* CHgN₂ [P2₁/c, no. 14], -2.4% strain applied along the [001] axis: r2SCAN+rVV10 (remark: without LO-TO splitting) top zone-centre optical mode 2105 1/cm
* O₄SnZr [I4̄m2, no. 119]: GGA-PBEsol (remark: without LO-TO splitting) top zone-centre optical mode 692 1/cm
* In3AlP3Bi [R3m]: r2SCAN meta-GGA (remark: without LO-TO splitting) top zone-centre optical mode 368 1/cm
* ordered Sn₀.₅Ge₁.₅C [Cm, no. 8], at 2 GPa: GGA-PBEsol (remark: without LO-TO splitting) top zone-centre optical mode 1035 1/cm